DFT results

ordered LaCuZn0.5Cd0.5 (P-3m1)
functional: r2SCAN+rVV10
electronic density of states near the Fermi level (within about 0.4 eV): 0.725 states/eV per atom

Cu2 Fe1 Ni9 (P4/mmm)
functional: WC
electronic density of states near the Fermi level (within about 0.4 eV): 1.189 states/eV per atom
degree of spin polarisation around E_F: -49.47 %
maximum local spin moment: 2.765 μ_B

Nb11 W1 (Immm), -0.75% axial strain in the [010] direction
functional: GGA-PBEsol
electronic density of states near the Fermi level (within about 0.4 eV): 1.294 states/eV per atom
ΔE vs. the undeformed cell: 0.272 meV/atom
uniaxial stress (tension positive): -0.518 GPa

Mg2ScNi9 (R-3m), -1% biaxial strain in the (0001) plane
functional: r²SCAN
electronic density of states near the Fermi level (within about 0.4 eV): 0.865 states/eV per atom
degree of spin polarisation around E_F: -36.85 %
maximum local spin moment: 0.373 μ_B
ΔE vs. the undeformed cell: 2.678 meV/atom
direction-averaged in-plane stress σ_ip (positive for tension): -3.271 GPa